DFT results

1. GaMo2C (P-6m2), +2.25% [1-100]/[11-20] shear strain: r2SCAN (remark: doubtful: the average over energy may be far from the value at the Fermi level itself, and can even change the other way) electronic density of states near the Fermi level (within about 0.2 eV) 0.548 states/eV per atom
2. V4WC4P (R-3m): HSE06 mean atomic volume 9.9 Å³ per atom
3. InHfTe2 (R-3m): SCAN (remark: doubtful: it includes the strain energy of another functional's geometry) heat of formation -0.53 eV/atom
4. Na2SeS (P63mc), -0.8% biaxial strain in the (10-10) plane: HSE06 unit cell dimension c 10.44 Å, mass density 2.763 g cm⁻³, mean nearest-neighbour distance 2.602 Å, distance from sulfur to the closest atom in its first coordination shell 2.282 Å, longest S–X distance (X = first-shell neighbor) 2.282 Å, relative change in the (10-10) interplanar spacing 0.488 %
5. MnNb2 (P-3m1): rSCAN electronic density of states near the Fermi level (within about 0.2 eV) 0.729 states/eV per atom
6. CuRuMoNb (F-43m): WC electronic density of states near the Fermi level (within about 0.2 eV) 1.302 states/eV per atom, ⟨v_F⟩ 2.682 10⁵ m/s
7. Ag2PbGeO4 (I222), at 8 GPa: r2SCAN average electron effective mass 0.71 m0
8. Zr4AsP3 (Pm-3m): HSE06 calculated bandgap energy 0.00 eV
9. Ta3CaN (Cmcm): MACE-MPA-0 (machine-learned potential) wavenumber of the lowest-lying optical phonon at the Brillouin zone centre (negative if imaginary) 39.60 cm-1
10. PtPd3Ni2Si3 (Amm2): revTPSS electronic density of states near the Fermi level (within about 0.2 eV) 0.239 states/eV per atom
11. Al4CoCr3 (P4/mmm): WC calculated bandgap energy 0.00 eV
12. FeHf3 (Pnma): LAK electronic density of states near the Fermi level (within about 0.4 eV) 0.962 states/eV per atom
13. Ca3Fe2O5Cl2 (I4/mmm): SCAN electronic density of states near the Fermi level (within about 0.4 eV) 0.193 states/eV per atom, spin polarization around the Fermi energy -58.11 %, largest atomic spin magnetic moment 3.982 Bohr magnetons
14. Al2Ga4N3AsP2 (R3), (0001) biaxial strain, ε = +2.4%: r2SCAN mean atomic volume 16.2 Å³ per atom
15. Pt3CoNb4Ge4 (Pm): MS-PBEl electronic density of states near the Fermi level (within about 0.4 eV) 0.583 states/eV per atom
16. GaInB2As4 (P1), (001) biaxial strain, ε = +0.75%: r2SCAN mean atomic volume 19.3 Å³ per atom